Formula  Symmetry  Case  Method  Remark  Result
hexagonal YTa3O6  P63/mcm, #193  temperature: 300  Boltzmann equation in r²SCAN  -  mean lattice thermal conductivity in r2SCAN at 300 K 29.2 W/(m K); lattice thermal conductivity in its worst direction at 300 K by the Boltzmann equation in r2SCAN 9.87 W/(m K); ratio of the best direction's lattice thermal conductivity to the worst's at 300 K by the Boltzmann equation in r2SCAN 3.94; mean width of the phonons, as a share of their frequency, at 300 K by the Boltzmann equation in r2SCAN 0.47 %; share of the lattice thermal conductivity that is tunnelling between modes at 300 K by the Boltzmann equation in r2SCAN 0.78 %
chalcopyrite zinc germanium nitride  -  temperature: 300  Boltzmann equation in r²SCAN  -  mean lattice thermal conductivity in r2SCAN at 300 K 64.1 W/(m K); lattice thermal conductivity in its worst direction at 300 K by the Boltzmann equation in r2SCAN 61.54 W/(m K); ratio of the best direction's lattice thermal conductivity to the worst's at 300 K by the Boltzmann equation in r2SCAN 1.13; mean width of the phonons, as a share of their frequency, at 300 K by the Boltzmann equation in r2SCAN 0.65 %; share of the lattice thermal conductivity that is tunnelling between modes at 300 K by the Boltzmann equation in r2SCAN 0.51 %
tetragonal Ge2SiO6  P42/mnm, #136  temperature: 300  Boltzmann equation in r²SCAN  -  mean lattice thermal conductivity in r2SCAN at 300 K 36.4 W/(m K); lattice thermal conductivity in its worst direction at 300 K by the Boltzmann equation in r2SCAN 33.45 W/(m K); ratio of the best direction's lattice thermal conductivity to the worst's at 300 K by the Boltzmann equation in r2SCAN 1.27; mean width of the phonons, as a share of their frequency, at 300 K by the Boltzmann equation in r2SCAN 0.74 %; share of the lattice thermal conductivity that is tunnelling between modes at 300 K by the Boltzmann equation in r2SCAN 1.36 %
RuOsBe2Ge2  P4mm  temperature: 300  Boltzmann equation in r²SCAN  -  mean lattice thermal conductivity in r2SCAN at 300 K 20.1 W/(m K); lattice thermal conductivity in its worst direction at 300 K by the Boltzmann equation in r2SCAN 14.36 W/(m K); ratio of the best direction's lattice thermal conductivity to the worst's at 300 K by the Boltzmann equation in r2SCAN 1.60; mean width of the phonons, as a share of their frequency, at 300 K by the Boltzmann equation in r2SCAN 0.53 %; share of the lattice thermal conductivity that is tunnelling between modes at 300 K by the Boltzmann equation in r2SCAN 0.42 %
LaFe6Pd2TlSb24  R-3  temperature: 300  Boltzmann equation in r²SCAN  -  mean lattice thermal conductivity in r2SCAN at 300 K 2.32 W/(m K); lattice thermal conductivity in its worst direction at 300 K by the Boltzmann equation in r2SCAN 2.31 W/(m K); ratio of the best direction's lattice thermal conductivity to the worst's at 300 K by the Boltzmann equation in r2SCAN 1.01; mean width of the phonons, as a share of their frequency, at 300 K by the Boltzmann equation in r2SCAN 0.85 %; share of the lattice thermal conductivity that is tunnelling between modes at 300 K by the Boltzmann equation in r2SCAN 10.25 %
cubic ErIrBe4  F-43m, #216  temperature: 300  Boltzmann equation in r²SCAN  -  mean lattice thermal conductivity in r2SCAN at 300 K 4.6 W/(m K); lattice thermal conductivity in its worst direction at 300 K by the Boltzmann equation in r2SCAN 4.63 W/(m K); ratio of the best direction's lattice thermal conductivity to the worst's at 300 K by the Boltzmann equation in r2SCAN 1.00; mean width of the phonons, as a share of their frequency, at 300 K by the Boltzmann equation in r2SCAN 1.31 %; share of the lattice thermal conductivity that is tunnelling between modes at 300 K by the Boltzmann equation in r2SCAN 4.10 %
rhombohedral Cs28HgZn7P14  R-3, #148  temperature: 300  Boltzmann equation in r²SCAN  -  mean lattice thermal conductivity in r2SCAN at 300 K 0.30 W/(m K); lattice thermal conductivity in its worst direction at 300 K by the Boltzmann equation in r2SCAN 0.30 W/(m K); ratio of the best direction's lattice thermal conductivity to the worst's at 300 K by the Boltzmann equation in r2SCAN 1.02; mean width of the phonons, as a share of their frequency, at 300 K by the Boltzmann equation in r2SCAN 7.08 %
monoclinic LuMn4CuBe9As10  Cm, #8  temperature: 300  Boltzmann equation in r²SCAN  without scattering by spins  mean lattice thermal conductivity in r2SCAN at 300 K 1.77 W/(m K)
orthorhombic CsSr2I5  Cmcm, #63  temperature: 300  Boltzmann equation in r²SCAN  -  mean lattice thermal conductivity in r2SCAN at 300 K 0.34 W/(m K); lattice thermal conductivity in its worst direction at 300 K by the Boltzmann equation in r2SCAN 0.18 W/(m K); ratio of the best direction's lattice thermal conductivity to the worst's at 300 K by the Boltzmann equation in r2SCAN 3.00; mean width of the phonons, as a share of their frequency, at 300 K by the Boltzmann equation in r2SCAN 4.84 %; share of the lattice thermal conductivity that is tunnelling between modes at 300 K by the Boltzmann equation in r2SCAN 24.91 %
ScAlTeO6  P312  temperature: 300  Boltzmann equation in r²SCAN  -  mean lattice thermal conductivity in r2SCAN at 300 K 14.3 W/(m K); lattice thermal conductivity in its worst direction at 300 K by the Boltzmann equation in r2SCAN 11.83 W/(m K); ratio of the best direction's lattice thermal conductivity to the worst's at 300 K by the Boltzmann equation in r2SCAN 1.31; mean width of the phonons, as a share of their frequency, at 300 K by the Boltzmann equation in r2SCAN 0.86 %; share of the lattice thermal conductivity that is tunnelling between modes at 300 K by the Boltzmann equation in r2SCAN 1.30 %
orthorhombic aluminum antimonate  Cmmm, #65  temperature: 300  Boltzmann equation in r²SCAN  -  mean lattice thermal conductivity in r2SCAN at 300 K 44.2 W/(m K); lattice thermal conductivity in its worst direction at 300 K by the Boltzmann equation in r2SCAN 28.42 W/(m K); ratio of the best direction's lattice thermal conductivity to the worst's at 300 K by the Boltzmann equation in r2SCAN 2.04; mean width of the phonons, as a share of their frequency, at 300 K by the Boltzmann equation in r2SCAN 0.76 %; share of the lattice thermal conductivity that is tunnelling between modes at 300 K by the Boltzmann equation in r2SCAN 0.60 %
triclinic CuIn4Se6  P1, #1  temperature: 300  Boltzmann equation in r²SCAN  -  mean lattice thermal conductivity in r2SCAN at 300 K 0.78 W/(m K); lattice thermal conductivity in its worst direction at 300 K by the Boltzmann equation in r2SCAN 0.64 W/(m K); ratio of the best direction's lattice thermal conductivity to the worst's at 300 K by the Boltzmann equation in r2SCAN 1.35; mean width of the phonons, as a share of their frequency, at 300 K by the Boltzmann equation in r2SCAN 2.99 %; share of the lattice thermal conductivity that is tunnelling between modes at 300 K by the Boltzmann equation in r2SCAN 17.52 %